First-principles data

PBEsol run on beryllium-doped tetragonal Hf0.5Zr0.5O2 (space group P42/nmc) with Be on 3.12% of its cation sites and compensating vacancies on 1.56% of its O sites, in-plane cell vectors of the polar phase's (111) plane scaled by +2% biaxial strain, own orientation of lowest energy, one special quasi-random Zr16Hf15BeO63 cell (remark: the same calculation in r2SCAN+rVV10 missed its lab check; the tetragonal cell is distorted, and is tetragonal only on average) finished: ΔE relative to the polar Pca2_1 film = -8.4 meV per formula unit
r2SCAN+rVV10 run on clean Ir(111) surface, loss peak (mostly the symmetric C-H stretch of CH3 bonded to Al) in the infrared difference spectrum (after less before, reacting groups only, field normal to the surface, 20 cm-1 line width) of the step Cl* + AlMe2* → AlMe2Cl (earlier: AlMe2Cl monomer dissociates at its bond to Cl), 1.0 nm² supercell (remark: such values missed their lab check in r2SCAN+rVV10; the product may have lower forms) finished: ω_harm = 3006 1/cm